According to rev-vdW-DF2, the band of the O-H stretch of OH bonded to Y (one mode per cell) at the reacting site before the step Y-O-H* + HfCl4 → Y-O-HfCl3* + HCl (earlier: YCp3 binds at O-H and loses Cp as CpH, then H2O replaces the grafted group's Cp with OH, releasing CpH (twice)) on α-cristobalite SiO2(101) slab bearing 4.9 single silanols (≡Si-OH) per square nanometer of surface (1.6 nm² supercell) (remark: not checked against measurements; one OH had gained or lost an atom beforehand, which the equation doesn't show) has an infrared band strength per cell for out-of-plane polarisation of 76 km/mol.